CoCu [Pm$\bar{3}$m]
functional: DFT-PBE
V/N: 11.4 Å³ per atom